Calculated properties

compound	space group	case	theory	remark	result
GaN	-	beryllium dopant on a gallium site adjacent to an iron dopant on a gallium site (BeGa–FeGa), charge -1, spin 5/2, about C1 symmetry, nucleus: N with 3 Ga at 1.94 to 1.95 Å and 1 Fe at 1.98 Å, 1.98 Å from the atom with the most spin	DFT-HSE06	-	isotropic ¹⁴N hyperfine coupling a 5.10 MHz; axial ¹⁴N hyperfine coupling b (A∥ = a + 2b) 0.96 MHz; quadrupole coupling eQVzz/h of ¹⁴N -0.81 MHz; field-gradient asymmetry η 0.08; net spin on the atom (in its Voronoi cell) 0.158 electrons; net s spin on the atom (in its PAW sphere) 0.010 electrons
clean Si(100) (p(2×2), buckled dimers)	-	one impact of a neutral 25 eV Ar atom, normally incident on a substrate at 0 K, aimed 0.1 Å off the outermost silicon atom, along a line 0.10 Å from top-layer silicon and 1.82 Å from silicon 1.4 Å beneath the top	r2SCAN+rVV10 on r2SCAN geometries	not checked against measurements; not converged with the k-mesh; one trajectory, not a mean	lasting energy change (of the relaxed slab and whatever left it, at rest, over the untouched slab and the free projectile) 4.09 eV
OCH3-terminated α-cristobalite SiO2(101) (4.9 OCH3/nm²)	-	surface C atom (bonded to 3 H, and to C of the adsorbate; 2.0 Å above the adsorbate-free surface's top heavy atom) beside reacted InMe3 (split into C2H6In (on O) and C2H6 (with CH3 from the slab, with no bond to the surface)), coverage = 0.61/nm2	r2SCAN+rVV10	other products may be lower	bond length C-H 1.09 Å; bond length C-C (to the adsorbate) 1.52 Å
NO adsorbed on germanium (100)-(2×1) terminated with one Cl per dimer atom	-	coverage 0.78 per nm², reacted: its N on 2 Ge, inserted into a surface bond, and in the surface 1 Ge-Ge bond opened	rev-vdW-DF2//r2SCAN+rVV10	not checked against measurements; other products may be lower	reactive adsorption energy from the gas (negative if exothermic) -0.48 eV
ZrSiO4	I41/amd, #141	missing oxygen atom (VO), M_tot = 0 μ_B at q = 0, M_tot = 1 μ_B at q = -1	DFT-HSE06	-	transition level above valence band (0/-1) 5.89 eV; transition level below conduction band (0/-1) 0.57 eV
RuTi	Pm-3m, #221	osmium dopant on a ruthenium site (OsRu), rich limits from the elemental reference phases or the onset of spontaneous vacancy formation, neglecting secondary compound phases	RPBE on r2SCAN geometries	not checked against measurements	solution energy (Ru-rich, Os from bulk Os) 0.10 eV; solution energy (Ti-rich, Os from bulk Os) -1.38 eV
solid Fe(C10H14N)2 (C10H14N has SMILES c1cc[c-](CN2CCCC2)c1)	-	molecular crystal, space group Pbcn, 4 formula units per primitive cell	PBE0-D4//rev-vdW-DF2	the same calculation in rev-vdW-DF2 missed its lab check on differences between like compounds	static sublimation energy (no vibrations) 129.6 kJ/mol; sublimation enthalpy at 298 K (estimated as the static energy minus 2RT) 124.7 kJ/mol; D4 dispersion part of the static sublimation energy 145.6 kJ/mol
aqueous cleavage of the Si-As bond of SiH2(OH)-AsH2 (a cluster model of arsenic-doped silicon) by acid hydrolysis with H3O⁺	-	explicit solvation by 3 further H2O, 1 mol dm⁻³ etchant, by an associative mechanism	LC-ωPBE-D3(BJ)/SMD//B3LYP-D4	this method missed its lab check; probably too high, as the hydronium must stay beside the bond	Gibbs energy of the reactant complex relative to the separated reactants (25 °C) 32.0 kJ/mol; Gibbs energy of the first transition state relative to the separated reactants (2 H transfers, 25 °C) 76.9 kJ/mol; Gibbs energy of the first intermediate relative to the separated reactants (with the bond whole, 25 °C) 52.8 kJ/mol; Gibbs energy of the second intermediate relative to the separated reactants (adduct, 25 °C) 33.0 kJ/mol; Gibbs energy of the product complex relative to the separated reactants (25 °C) -24.5 kJ/mol
HfZrO4	Pc	C on O's site next to N on O's site, polar orthorhombic phase, Hf and Zr in alternate (001) planes, charge 0, spin 1/2, on the O site with 2 Hf and 2 Zr at a mean 2.19 Å and the O site with 2 Hf and 2 Zr at a mean 2.19 Å, about C1 symmetry, nucleus: O with 2 Zr at 2.03 to 2.18 Å and 1 Hf at 2.10 Å, 2.73 Å from the atom with the most spin	r2SCAN on HSE06 geometries	in a test radical the isotropic part was over 25% off the all-electron value	isotropic ¹⁷O hyperfine coupling a -10.7 MHz; axial ¹⁷O hyperfine coupling b (A∥ = a + 2b) -4.30 MHz
gaseous FeF	-	name: iron monofluoride	G0W0@ωB97X-D3(BJ)//ωB97X-D3(BJ)	not checked against measurements; a ground state's spin is unsure	binding energy of occupied level 7 (counted from the highest, with levels of like energy grouped) 14.5 eV; binding energy of occupied level 8 (counted from the highest, with levels of like energy grouped) 15.4 eV; binding energy of occupied level 9 (counted from the highest, with levels of like energy grouped) 16.3 eV; binding energy of occupied level 10 (counted from the highest, with levels of like energy grouped) 34.8 eV
a-Si3N4 with 4.3 NH2 sites and 4.3 NH sites per nm² of surface	-	intact adsorbed iPrOH, coverage = 0.86/nm2	r2SCAN on r2SCAN+rVV10 geometries	one small patch, and a learned potential made the glass; the surface is metastable, as it has a lower form	shift of the vacuum level by the adsorbate (relative to the adsorbate-free surface) 0.04 eV
pristine Cu2O(111)	-	band of the antisymmetric Cu-O stretch of O bonded to three Cu and Hf (one mode per cell) at the reacting site after the step HfCl4 → HfCl3* + Cl*, 1.2 nm² per periodic cell	rev-vdW-DF2	such values missed their lab check in r2SCAN+rVV10; another termination may be more stable; the product may have lower forms	harmonic wavenumber 512 cm-1